According to r2SCAN+U, Cs4Mn3Br12 (R-3m) has a formation energy of -1.50 eV per atom. At the r2SCAN+rVV10 level, monoclinic Te6BrCl2 (Cm) shows a density of 5.20 g/cm³, an energy above competing phases of 24 meV/atom and a cohesive energy of 2.40 eV/atom. At the r²SCAN level, BaB2O4 (R-3) shows a formation energy of -2.89 eV per atom. According to GGA-PBE, trigonal MnGdNaF6 (P3) has a largest atomic moment of 6.82 μB, a magnetisation of 0.00 T and a lead of parallel spins over the best other order of -2 meV per magnetic atom. According to r²SCAN, tetragonal Ga6Zn4Cd2Sr3 (I4/mmm) has a volume of 21.2 Å³ per atom. At the HSE level, orthorhombic SrLi2GeO4 (Ama2) shows a theoretical least direct gap of 5.73 eV, a density of 4.11 g/cm³ and an energy above competing phases of 21 meV/atom. At the GGA-PBE level, trigonal Sn2Zr5S12 (P-3m1) shows a theoretical band gap of 0.98 eV. According to r2SCAN+rVV10, triclinic RuY6I10 (P-1) has a density of 5.05 g/cm³, an energy above competing phases of -2 meV/atom and a cohesive energy of 4.18 eV/atom. At the r²SCAN level, cubic RhMgDy2 (Fm-3m) shows a volume of 22.5 Å³ per atom. According to r²SCAN, LuZrFe4 (F-43m) has a density of 8.90 g/cm³, an energy above competing phases of -11 meV/atom, a cohesive energy of 4.94 eV/atom and a states at Fermi level of 0.32 per eV per atom. At the r²SCAN level, hexagonal Tl2Hg3Gd (P6322) shows a formation energy of -0.14 eV per atom. According to r2SCAN+U, orthorhombic Tc2VLiO6 (Pnnm) has a theoretical least direct gap of 0.84 eV.